compound & system & functional & remark & result \\
\hline
thermal ALD of NiSi with a NiCl$_2$ half-cycle followed by a SiH$_4$ half-cycle on Ni/Si-terminated NiSi(010), axis setting b < a < c & doses: 10 Pa for 2 s then 100 Pa for 10 s, with 5 s purges & a mean-field microkinetic model on r2SCAN+rVV10//rev-vdW-DF2 (worse than guessing on published processes) & this model missed its lab check; growth may be false or begin too cold, as the functionals may put it too far downhill; growth from the precursor alone may be false; some by-products' volatility is assumed; saturation is unsure, as dense layers rebuild the surface; unlimited, CVD-like growth from an endless supply of gas, off the film's composition, with solid NiCl2 favoured; the amount may depend on the film's assumed reach & net Ni loading per cycle at T = 300 °C 32 atoms/nm²; net Si loading per cycle at T = 300 °C 65 atoms/nm² \\
thermal ALD of Ni on Ni(111) from Ni(tmeda)Cl2, then O2, then NH3 & doses: 10 Pa for 2 s then 100 Pa for 10 s then 100 Pa for 10 s, with 5 s purges, tmeda: tetramethylethylenediamine & a mean-field microkinetic model on RPBE//rev-vdW-DF2 (worse than guessing on published processes) & this model missed its lab check; the model has no sink for the precursor's carbon, so any that stays limits growth; the precursor may be bound too weakly, as this method favours another spin; saturation is unsure, as dense layers rebuild the surface; unlimited, CVD-like growth from an endless supply of gas & net Ni loading per cycle at T = 400 °C 0.16 atoms/nm² \\